Calculated properties

- Al8YCa3 (No. 156), neutral Al-on-Ca antisite (Al_Ca) (next to 12 Al, 1 Ca and 3 Y), 36-atom cell: optB88-vdW density of states within about 0.4 eV of the Fermi level 0.539 states/eV per atom
- HfCo2P2 (P-3m1), neutral Co vacancy, 30-atom cell: r2SCAN meta-GGA density of states within about 0.4 eV of the Fermi level 0.669 states/eV per atom
- HfSc3C2S2 (No. 156), neutral C vacancy (V_C) (next to 3 Hf and 3 Sc), 32-atom cell: r²SCAN+SOC density of states within about 0.4 eV of the Fermi level 0.280 states/eV per atom
- NiTi (Pnma), Mo substituting for Ti, 1 in 16: r²SCAN+SOC density of states within about 0.4 eV of the Fermi level 0.886 states/eV per atom